Simulation summary

| compound | space group | system | functional | remark | lowest resonant phonon-scattering frequency (sharp or broad, from the scattering phase shifts) [THz] |
|---|---|---|---|---|---|
| 3C-CSi | - | Co incorporated on the C sublattice, defect charge +2, 1 unpaired spin, Co shifted off its lattice site, akin to an interstitial-vacancy complex | HSE06 (partly with r²SCAN force constants) + T-matrix | not checked against measurements; the defect's scattering is probably a little low; a charged defect's resonance can depend on the cell's size; leaves out scattering by the defect's spin or reorientation; from a small supercell, whose images affect the defect strongly; rough, as a distortion around the defect is nearly unstable | 2.8 |
| α-Al2O3 | R-3c | interstitial Fe, neutral, 2 unpaired electrons | PBEsol (partly with r²SCAN force constants) + T-matrix | not checked against measurements; leaves out scattering by the defect's spin or reorientation | 2.9 |
| beta-N4Si3 | P6_3/m | H incorporated on the N sublattice, N 2c site on the threefold axis, +2 charge state | r²SCAN + T-matrix | not checked against measurements; the defect's scattering is probably a little low; a charged defect's resonance can depend on the cell's size; this method makes the pure crystal's conductivity far too high; rough, as a distortion around the defect is nearly unstable | 4.4 |
| rock-salt MgO | - | As interstitial, net charge -1 e | PBEsol (partly with r²SCAN force constants) + T-matrix | not checked against measurements; the defect's scattering is probably a little low; a charged defect's resonance can depend on the cell's size | 3.0 |
| wurtzite AlN | P63mc | Ge on Al's site, charge -1 | PBEsol (partly with r²SCAN force constants) + T-matrix | not checked against measurements; the defect's scattering is probably a little low; a charged defect's resonance can depend on the cell's size | 2.6 |